Simulation summary

[r²SCAN] substitutional Ag on the Al site at the Σ5 (210)[001] symmetric tilt grain boundary in L1₂-ordered Al3Sc, replacing aluminum 1.3 Å from the grain-boundary plane, one solute atom for every 1.12 nm² (remark: not checked against measurements): segregation energy relative to a substitutional site in bulk Al3Sc (negative = favorable segregation) = -0.33 eV
[PBEsol] Cl occupying Al sites at the coincidence-lattice interface of Al3Sc(111) against N-terminated TaN(0001) (WC structure), solute coverage 1 atom per 0.87 nm², 1:4 coincidence cell, 0° rotation, TaN strained -1.6% and -1.6% (remark: not checked against measurements; an idealized interface, with no sites tried inside the TaN): segregation energy at the most stable site, relative to a substitutional site in bulk Al3Sc (negative = favorable segregation) = -0.79 eV
[r²SCAN] Mn substitution for Al at the coincidence-lattice interface between Al3Sc(111) and O-terminated α-quartz SiO2(0001), most compressed Al site, solute density 1/0.87 nm⁻², coincidence cell 3:4, twist 30°, ε(SiO2) = 1.7%, 1.7% (remark: not checked against measurements; an idealized interface, with no sites tried inside the SiO2; the partner has distorted; a lower structure may exist): segregation energy relative to a substitutional site in bulk Al3Sc (negative = favorable segregation) = -0.02 eV
[RPBE] P substituting for Al at the coincidence interface of Al3Sc(111) with N-terminated TiN(111), solute coverage 1 atom per 0.87 nm², 1:4 coincidence cell, 0° rotation, TiN strained -3.4% and -3.4% (remark: not checked against measurements; an idealized interface, with no sites tried inside the TiN): segregation energy at the most stable site, relative to a substitutional site in bulk Al3Sc (negative = favorable segregation) = -0.27 eV
[PBEsol] S substituting for Sc at the coincidence interface of Al3Sc(111) with Ru(0001), one solute atom per 0.87 nm², matched at 3:13 surface cells, rotated by 16.1°, Ru strained by 2.7% and 2.7% (remark: not checked against measurements; an idealized interface, with no sites tried inside the Ru): segregation energy at the most stable site, relative to a substitutional site in bulk Al3Sc (negative = favorable segregation) = -1.45 eV